{"compound": "In-N bond breaking by HF(aq) plus H3O⁺(aq) in InN modeled as an InCl2(H2O)-NHIn(OH)2(H2O) cluster", "system": "reactants plus 3 explicit H2O, preformed etchant complex conc. 1 M, incoming group attaches to the metal first", "method": "ωB97M-V/C-PCM//B3LYP-D4", "remark": "this method missed its lab check; the change with temperature is unreliable; the metal has fewer neighbors than in many solids, so may react far more easily than its film; the metal may hold too few waters; ωB97M-V's barriers on metals are below measured ones; forms with a further bridge, which can be much lower, were left out", "log10 k (Eyring, per bond, k in s⁻¹, 80 °C, 1 M preassociated etchant)": 3.3}
{"compound": "amorphous In-Ga-Zn oxide (In:Ga:Zn = 1:4:1)", "system": "O atom (bonded to 2 Ga and 1 Zn; 3.89 Å from the defect) at an O vacancy (charge +2; the missing O was bonded to 2 Ga and 1 Zn; nearest metals Ga at 2.3 Å, Zn at 2.4 Å, Ga at 2.6 Å, Ga at 3.5 Å and Ga at 3.6 Å)", "method": "r²SCAN", "remark": "not checked against measurements; a learned potential made the glass; without the cell's charged background, about 0.2 eV higher per unit of positive charge; with the core hole its sign may differ", "initial-state O 1s core-level shift (CLS) from the mean O binding energy in the defect-free film [eV]": -0.14, "initial-state ΔBE(O 1s) vs. the same atom without the defect [eV]": 0.01}